Calculated properties

At the r²SCAN on HSE06 geometries level, the Zn–La complex (Zn_Al–La_Al) in corundum (Al2O3) (charge state 0, total spin 1/2, approximate point group C1) shows a net spin on all the Al atoms of -0.01 electrons, a net spin on all the La atoms of 0.03 electrons, a net spin on all the O atoms of 0.97 electrons and a net spin on all the Zn atoms of 0.01 electrons. At the DD-PBE0 on HSE06 geometries level, the Ti–Be complex (Ti_Al–Be_Al) in wurtzite AlN (spin-1/2 center with charge -1, near-Cs symmetry) shows a net spin on all the Al atoms of 0.05 electrons, a net spin on all the Be atoms of 0.00 electrons, a net spin on all the N atoms of 0.07 electrons and a net spin on all the Ti atoms of 0.87 electrons. According to r²SCAN on HSE06 geometries, the Ta–Al complex (Ta_Hf–Al_Hf) in ordered Hf0.5Zr0.5O2 (Pc, No. 7) (polar orthorhombic polymorph, (001) planes occupied alternately by hafnium and zirconium, defect with net charge -1, electron spin 1/2 and symmetry close to C1) has a net spin on all the Al atoms of 0.00 electrons, a net spin on all the Hf atoms of 0.02 electrons, a net spin on all the O atoms of 0.23 electrons, a net spin on all the Ta atoms of 0.65 electrons and a net spin on all the Zr atoms of 0.11 electrons. According to DFT-HSE06, the Zr–Al complex (Zr_Hf–Al_Hf) in monoclinic HfO2 (charge state 0, total spin 1/2, approximate point group C1) (remark: a lower, rearranged state exists) has a net spin on all the Al atoms of -0.01 electrons, a net spin on all the Hf atoms of -0.02 electrons, a net spin on all the O atoms of 1.03 electrons and a net spin on all the Zr atoms of 0.00 electrons. At the DD-PBE0 on HSE06 geometries level, the Sc–Al complex (Sc_Si–Al_Si) in 4H-SiC (4H crystal, complex on hexagonal (h) and cubic (k) silicon sites, Q = -1, electron spin 1/2, roughly Cs geometry) shows a net spin on all the Al atoms of 0.01 electrons, a net spin on all the C atoms of 0.85 electrons, a net spin on all the Sc atoms of 0.10 electrons and a net spin on all the Si atoms of 0.04 electrons.